| Crystal | Space group | Functional | Density of states within about 0.2 eV of the Fermi level [states/eV per atom] |
|---|---|---|---|
| hexagonal Zr₂ZnC | P6₃/mmc | r²SCAN | 0.658 |